1. CaBe2As2 (space group No. 164): r2SCAN meta-GGA high-frequency dielectric constant ε∞ (r2SCAN) 9.11
2. inverse spinel MgIn2O4 (space group No. 74): r2SCAN's bands fitted to HSE06's (with spin-orbit coupling) Eg used (HSE06+SOC) 2.97 eV
3. Cu2HfGa (10-16) (space group No. 194): GGA-PBEsol WF 4.1 eV
4. Ca3ZnO4 (space group No. 123): r2SCAN+rVV10 with independent particles and HSE06's gap Abbe number Vd 32.8
5. SrAs2O6 (space group No. 193): r2SCAN meta-GGA shear modulus of elasticity 63 GPa, elastic modulus 161 GPa
6. half-Heusler ErNiBi: HSE06 hybrid DFT (remark: 4f levels left out) calculated Eg (direct) 1.06 eV
7. MnCo (space group Pm-3m): r2SCAN+rVV10 volume 11 Å3/atom
8. Cu2HgSiTe2S2 (space group No. 5): r2SCAN's bands fitted to HSE06's (with spin-orbit coupling) Eg used (HSE06+SOC) 1.01 eV
9. A-site-ordered spinel LiInCr4S8: r2SCAN meta-GGA net spin moment 0.9 μB/atom
10. Bi2SnTe4 (space group No. 166), temperature: 600, bands: hse06, doping: 20: Boltzmann transport with scattering in proportion to the density of states (r2SCAN's bands fitted to HSE06's, with spin-orbit coupling) Seebeck coefficient α with DOS-proportional scattering at an n-type carrier density of 10²⁰ cm⁻³ and 600 K -64 uV/K, Seebeck coefficient at 600 K and a hole concentration of 10²⁰ cm⁻³ (scattering rate proportional to the DOS) 33 uV/K
11. Zn(C2H5N5)(CO3) (space group No. 33): r2SCAN+rVV10 E_f -0.5 eV per atom
12. ordered Ga0.2Al0.8Sb (space group No. 44): G0W0 with spin-orbit coupling calculated Eg 1.6 eV; vs experiment: Ga0.2Al0.8Sb (alloy, F-43m): band gap = 1.49 eV (300 K, cast ingot, p-type 8.6e17 to 2.8e18 cm-3, optical)
13. ZnTiNb2O8 (space group P2), temperature: 300: Boltzmann equation in r2SCAN lattice thermal conductivity (κxx + κyy + κzz)/3 at 300 K (r2SCAN, BTE) 4.01 W m⁻¹ K⁻¹, lowest directional κL at 300 K (r2SCAN) 2.53 W m⁻¹ K⁻¹, ratio of largest to smallest principal lattice thermal conductivity at 300 K from the phonon Boltzmann equation at the r²SCAN level 1.96, mean ratio of phonon line width to phonon frequency at 300 K (DFT-BTE, r2SCAN) 3.26 %, r2SCAN BTE coherent share of κ_lat at 300 K 15.19 %
14. ZnFe(CO3)2 (space group No. 148): r2SCAN+U (remark: without scattering by spins) κph,a (300 K, r2SCAN+U BTE) 5.67 W m⁻¹ K⁻¹, b-axis κL at 300 K from the phonon BTE with r2SCAN+U 5.81 W m⁻¹ K⁻¹, c-axis lattice thermal conductivity at 300 K from the Boltzmann transport equation with r2SCAN+U 5.27 W m⁻¹ K⁻¹, largest principal value of the r2SCAN+U BTE lattice thermal conductivity tensor at 300 K 5.89 W m⁻¹ K⁻¹, average κL at 300 K without isotope scattering (r2SCAN+U, phonon BTE) 5.52 W m⁻¹ K⁻¹
15. Fe8Ga (space group No. 139): r2SCAN+DMFT at 600 K with a fixed double counting resistivity change with the assumed scattering rate scaled by 0.1 5 %, paramagnetic PF (DMFT, 600 K) 0.4 μW/(cm K²), electron thermal conductivity at 600 K from dynamical mean-field theory 13.6 W m⁻¹ K⁻¹
16. AgIn2PS2 (space group I-4m2): r2SCAN+rVV10 shear modulus of elasticity 18 GPa, elastic modulus 50 GPa
17. V2Si2O7 (space group No. 227): HSE06 hybrid DFT calculated Eg 3.6 eV
18. OsSbTe (space group No. 14): r2SCAN+rVV10 shear modulus of elasticity 92 GPa, elastic modulus 225 GPa
19. InAlN2 (space group Pna21): r2SCAN meta-GGA ρ_calc 5.55 g cm⁻³, energy relative to competing phases 14 meV atom⁻¹, E_coh 4.74 eV per atom
20. YBiSe3 (space group No. 160): a photodiode's simulation (drift-diffusion, with HSE06's gap and carriers and r2SCAN+rVV10's spectrum) photodetector bandwidth 2.01 GHz, product of 3 dB bandwidth and QE 2.01 GHz, J_sat 310.2 A/cm², quantum efficiency at a wavelength of 850 nm 100 %
21. scheelite-type BaMoO4 (space group I41/a), (114) surface: r2SCAN+U γ_surf 0.5 J/m^2
22. Cu2Al2TeS3 (space group No. 5): r2SCAN meta-GGA B0 77 GPa
23. Cu2BeSiTe4 (space group No. 121): r2SCAN+rVV10 volume 25 Å3/atom
24. LiScSeS (space group R3m): r2SCAN meta-GGA E_f -1.9 eV per atom
25. ordered ZnTe0.5Se0.5 (space group No. 160): HSE06 hybrid DFT calculated Eg (direct) 1.47 eV, calculated Eg^SOC 1.18 eV, ρ_calc 5.38 g cm⁻³, energy relative to competing phases 30 meV atom⁻¹; vs experiment: ZnTe0.5Se0.5 (alloy, F-43m): band gap = 2.3 eV, band gap = 2.12 eV
26. Ag2ZnIn2S5 (space group No. 8): r2SCAN+rVV10 calculated Eg 0.6 eV
27. CsErSe2 (space group No. 166): HSEsol, of the electrons alone, at long wavelengths birefringence δ 0.151, index of refraction (n) 2.256
28. δ-AlO(OH) (space group No. 31), (010) surface plane: r2SCAN meta-GGA γ_surf 0.6 J/m^2; vs experiment: AlO(OH) (boehmite, Cmcm): mean surface energy = 0.5 J/m² (surface enthalpy)
29. Na3Zn2SbO6 (space group No. 12), temperature: 300, mass of: Na, mass: 6.9: Boltzmann equation in r2SCAN, with Na's mass set to 6.9 wave-like tunneling fraction of the lattice thermal conductivity at 300 K from the Boltzmann transport equation in r2SCAN with the mass of one element altered 9.88 %, r2SCAN BTE 4ph share of heat-carrying phonon scattering at T = 300 K with mass substitution on one element 6.5 %, phonon MFP at 50% κL accumulation at 300 K from the r2SCAN BTE with the atomic mass of one element modified 23.4 nm, lattice thermal conductivity along the a axis at 300 K from the Boltzmann transport equation in r2SCAN with the atomic mass of one element changed 6.24 W m⁻¹ K⁻¹, phonon thermal conductivity along the b axis at T = 300 K from r²SCAN Boltzmann transport calculations with the mass of one atomic species modified 5.98 W m⁻¹ K⁻¹, phonon thermal conductivity in the c direction at 300 K from the BTE with r2SCAN force constants and one element assigned a different mass 4.61 W m⁻¹ K⁻¹
30. Ca3Au2Zn2P4 (space group No. 164): r2SCAN meta-GGA shear modulus of elasticity 41 GPa, elastic modulus 103 GPa
31. Fe5C2 (31-1) (space group No. 15): r2SCAN meta-GGA γ_surf 2.2 J/m^2
32. Ca2NCl (space group R-3m): r2SCAN meta-GGA E_f -1.8 eV per atom